## wurtzite GaN (space group P63mc), B on Ga's site next to Mn on Ga's site, charge +1, spin 3/2, about C1 symmetry, nucleus: Ga with 4 N at 1.93 to 2.01 Å, 3.24 Å from the atom with the most spin
HSE06 results
⁶⁹Ga quadrupole coupling constant: 16.8 MHz
asymmetry parameter η: 0.49
net spin within the atom's Voronoi cell: 0.009 electrons
s contribution to the site's PAW-sphere spin magnetisation: 0.004 electrons
p contribution to the site's PAW-sphere spin magnetisation: 0.007 electrons

## monoclinic gallium(III) oxide, Re_Ga, charge +3, spin 1/2, on the Ga site with 6 O at a mean 2.00 Å, about Cs symmetry, nucleus: Ga with 4 O at 1.81 to 1.94 Å, 3.53 Å from the atom with the most spin, mean of 2 alike
r2SCAN on HSE06 geometries results
⁶⁹Ga quadrupole coupling constant: 31.0 MHz
net spin within the atom's Voronoi cell: 0.002 electrons